We ran r²SCAN with HSE06 band edges on largely disordered BaTa on amorphous HfSiO4 (remark: a learned potential made the glass; doubtful) and found that its Schottky barrier height for holes is 5.212 eV.
We ran r²SCAN with HSE06's opening on a-SiO2/predominantly crystalline HfO2 with an oxide dipole layer of Li (remark: a learned potential made the glass) and found that its theoretical VBM-to-CBM gap of the slab is 4.981 eV.
We ran r²SCAN+rVV10 on Cu (111) on top of La2O3 (0001) and found that its interface distance d_int is 2.00 angstrom.
We ran r²SCAN+rVV10 on fcc Pd (100) grown on monoclinic Li3TaO4 (001) and found that its shortest interatomic distance across the interface is 2.21 angstrom and its interface dipole potential step ΔV is 1.01 eV.
When P63/mmc Ti2AlN(0001) on Im-3m Cr(100) is calculated with r²SCAN+rVV10, the separation work is 3.70 J m⁻², the shortest interatomic distance across the interface is 2.50 angstrom and the work function difference (film minus the substrate) is 1.05 eV.
When Pmn21 TaIrTe4(001) on P4mm BaTiO3(100) is calculated with r²SCAN+rVV10 (remark: this method failed a lab check: work of separation), the separation work is 0.45 J m⁻².
When an Ir contact on Cd2SeTe (110) is calculated with DFT (r2SCAN), the interface energy is 1.69 J m⁻².
We ran r²SCAN+rVV10 on tetragonal HgCdTe2 (100) [zincblende (110)] grown on chalcopyrite AgInTe2 (110), lattice match 2 and found that its separation work is 0.74 J m⁻², its shortest interatomic distance across the interface is 2.76 angstrom and its interfacial dipole shift is -0.19 eV.
We ran r²SCAN+rVV10 on orthorhombic Ru4Si3 (010) grown on paraelectric BaAl2O4 (10-10) and found that its shortest interatomic distance across the interface is 1.75 angstrom and its interface dipole potential step ΔV is 0.02 eV.
We ran r²SCAN+rVV10 on trigonal Ca(OH)2 (0001) grown on fcc Ni (111) (remark: this method missed its lab check) and found that its out-of-plane static dielectric constant of the film material (bulk value) is 4.34 and its bulk ε_∞ of the film material along the surface normal is 2.49.
When orthorhombic Ta3N5 (023) with a monoclinic AlNbO4 (001) overlayer is calculated with r²SCAN+rVV10 with HSE06 band edges, the valence-band offset (film minus the substrate) is -1.76 eV and the conduction-band offset (film minus the substrate) is 1.12 eV.
We ran DFT (r2SCAN) on WC on 3C-SiC(001) and found that its interface energy is 3.16 J m⁻².